Simulation summary

Task: estimate the rev-vdW-DF2 result for trimethylchlorosilane (TMCS) adsorbed on clean Ir(111) (coverage 0.98 × 10¹⁴ cm⁻², molecular state) (remark: at best metastable, as a reacted form is lower in r2SCAN+rVV10).
Answer: minimum Cl-Ir distance between adsorbate Cl and surface Ir 2.62 Å